Crystal	Symmetry	Case	Functional	Remark	Result
LiCoAs	P4/nmm, tetragonal	neutral C in an interstitial position (C_i), calculated in a cell of 24 atoms	GGA-PBEsol	-	max. displacement of host atoms 0.930 Å
PtCu5	P-3m1, trigonal	(10-10) surface plane, 6.8 Å thick	GGA-PBEsol	-	WF 4.84 eV
TiPtSe2Te2	Pm	-	r2SCAN+D3(BJ)	-	mean interlayer distance 6.256 Å
ordered NbAs0.5P0.5	Imm2, orthorhombic	-	WC	doubtful: it includes the strain energy of another functional's geometry	formation energy from the elements -0.90 eV/atom